{"formula": "As-on-Si defect in atomic layer 4 (site 1, next to 4 Si atoms) of the Si/amorphous Ti0.50Si0.50 junction, sample 14", "xc": "PET-MAD (a learned potential, unrelaxed)", "energy change on segregation from the bulk [eV]": 0.00533}